Compound; Case; Method; Remark; Result
•C≡C3 dangling-bond defect centered on a top-layer Si site near the SiO₂/4H-SiC{0001} interface (model 4); 0.9 Å into the 4H-SiC from interface 1, the Si face, (0001), of 4H-SiC against SiO2, total charge 0, reaction: C• + H2S → C-SH + H; r2SCAN+rVV10; "one path at one site in one model; the released atom ends up bonded, not free; not checked against measurements"; "energy of the initial state relative to the neutral dangling bond alone and H2S in the gas 0.77 eV; energy of the transition state relative to the neutral dangling bond alone and H2S in the gas 1.77 eV; energy of the final state relative to the neutral dangling bond alone and H2S in the gas -0.50 eV"
near-interface Si dangling bond (back bonds: 2 Si, 1 O) in a HfO₂/SiO₂/Si(001) stack; 0.6 Å into the Si from interface 1, the upper (001) face of Si against SiO2, total charge 0, reaction: Si• + H2S → Si-SH + H; RPBE; "one path at one site in one model; the released atom ends up bonded, not free; not checked against measurements"; "energy of the initial state relative to the neutral dangling bond alone and H2S in the gas 1.72 eV; energy of the final state relative to the neutral dangling bond alone and H2S in the gas 0.75 eV"
Si dangling bond (Ge, O, Si back bonds) near the interface in HfO₂/SiO₂/Si₀.₇₅Ge₀.₂₅(001) strained to match Si; 0.6 Å into the Si0.75Ge0.25 from interface 1, the upper (001) face of Si0.75Ge0.25 against SiO2, total charge 0, reaction: Si• + H2S → Si-SH + H; DFT (r2SCAN); "one path at one site in one model; the released atom ends up bonded, not free; not checked against measurements"; "energy of the initial state relative to the neutral dangling bond alone and H2S in the gas 0.71 eV; energy of the final state relative to the neutral dangling bond alone and H2S in the gas 0.71 eV"